* orthorhombic BaYb2NiO5 in Immm, -0.75% uniaxial strain along [001]: HSE06 hybrid DFT (remark: 4f levels left out) theoretical energy band gap 3.32 eV